Computed values

Task: estimate the r²SCAN+U+rVV10 result for NaFeCl3 (P21/m).
Answer: heat of formation -1.54 eV atom⁻¹

Q: What does r²SCAN+rVV10 give for As1 Au1 Cs1 S3 (C2/m)?
A: The heat of formation is -0.57 eV atom⁻¹.

Q: What does r²SCAN+rVV10 give for La6SbS5 (C2/m)?
A: The heat of formation is -2.27 eV atom⁻¹.

Task: estimate the DFT-r2SCAN result for Mg2Ni2Ge (Immm).
Answer: heat of formation -0.30 eV atom⁻¹

Task: estimate the DFT-r2SCAN result for Cu1 Zr3 (Cmcm).
Answer: heat of formation -0.05 eV atom⁻¹

Task: estimate the r²SCAN+rVV10 result for BaSrAu2Sb2 (P-3m1).
Answer: heat of formation -1.03 eV atom⁻¹

Q: What does DFT-r2SCAN give for Al2 Pd5 Y2 Zr1 (P4/mbm)?
A: The heat of formation is -0.83 eV atom⁻¹.

Task: estimate the r²SCAN+rVV10 result for Cs2GeP2 (Ibam).
Answer: heat of formation -0.53 eV atom⁻¹

Q: What does DFT-r2SCAN give for C3 Cs3 I1 O9 Pb2 (C2/m)?
A: The heat of formation is -1.69 eV atom⁻¹.

Q: What does DFT-r2SCAN give for CaRh4B4 (P42/n)?
A: The heat of formation is -0.58 eV atom⁻¹.

Task: estimate the r²SCAN+rVV10 result for Al2 Li2 Se1 Te3 (C2).
Answer: heat of formation -0.92 eV atom⁻¹

Task: estimate the DFT-r2SCAN result for Ga1 Hf4 Ni1 (I422).
Answer: heat of formation -0.35 eV atom⁻¹

Q: What does DFT-r2SCAN give for Ir2 W1 (Cmcm)?
A: The heat of formation is -0.34 eV atom⁻¹.

Q: What does r²SCAN+rVV10 give for Ag2 Br2 Cs1 I1 (P2_1/m)?
A: The heat of formation is -0.93 eV atom⁻¹.

Q: What does DFT-r2SCAN give for Al5 Rh6 Si1 (Immm)?
A: The heat of formation is -1.07 eV atom⁻¹.

Task: estimate the DFT-r2SCAN result for Au2 Ca1 Ga2 (P4/nmm).
Answer: heat of formation -0.60 eV atom⁻¹

Task: estimate the DFT-r2SCAN result for copper diphosphide (CuP2) (Pna2_1).
Answer: heat of formation -0.08 eV atom⁻¹
In experiments on CuP2 (P21/c), the formation enthalpy is -29 kcal/mol, or -0.419 eV/atom (298 K).

Q: What does DFT-r2SCAN give for N1 Sc4 Si2 (I4/mmm)?
A: The heat of formation is -1.11 eV atom⁻¹.

Task: estimate the r²SCAN+rVV10 result for Cs3 La1 Pm2 S6 (C2/m).
Answer: heat of formation -2.16 eV atom⁻¹

Q: What does DFT-r2SCAN give for Ba3 Mg7 Zn4 (C2/m)?
A: The heat of formation is -0.10 eV atom⁻¹.

Task: estimate the r²SCAN+rVV10 result for Al1 As2 K1 Rb2 (Ibam).
Answer: heat of formation -0.67 eV atom⁻¹

Task: estimate the r²SCAN+rVV10 result for Cu2Se (C2/m).
Answer: heat of formation -0.10 eV atom⁻¹
As measured, Cu2Se (phase not stated) has a formation enthalpy of -59.4 kJ/mol (298 K).

Task: estimate the DFT-r2SCAN result for V2NiPd (P4/mmm).
Answer: heat of formation -0.17 eV atom⁻¹

Task: estimate the DFT-r2SCAN result for La2Cu2AsO2Se (P4mm).
Answer: heat of formation -2.07 eV atom⁻¹

Task: estimate the r²SCAN+rVV10 result for Br5 Cs2 Hg1 K1 (Cmc2_1).
Answer: heat of formation -1.53 eV atom⁻¹

Task: estimate the r²SCAN+rVV10 result for Na2NdBiTe4 (P2/m).
Answer: heat of formation -1.10 eV atom⁻¹

Q: What does DFT-r2SCAN give for Ba1 Zn3 (Cmcm)?
A: The heat of formation is -0.23 eV atom⁻¹.

Task: estimate the r²SCAN+U result for La4CuNiO8 (C2/m).
Answer: heat of formation -2.98 eV atom⁻¹

Q: What does DFT-r2SCAN give for Y3O2N (Pnma)?
A: The heat of formation is -2.73 eV atom⁻¹.

Q: What does DFT-r2SCAN give for Au1 In4 Pd1 Sr2 (Amm2)?
A: The heat of formation is -0.67 eV atom⁻¹.

Q: What does r²SCAN+rVV10 give for In2 K1 Rb1 Te4 (I422)?
A: The heat of formation is -0.89 eV atom⁻¹.

Task: estimate the DFT-r2SCAN result for Bi2ZnTiO6 (I4mm).
Answer: heat of formation -1.94 eV atom⁻¹